Computed values

When monoclinic ordered MoS0.25Se1.75 (Pm) ((001) in-plane biaxial strain of -1.5%) is calculated with LDA, the reciprocal of the direction-averaged inverse hole effective mass is 1.057 m₀.
When monoclinic LuTiSi2O7 (C2/c) is calculated with HSE06, the calculated band gap is 2.90 eV.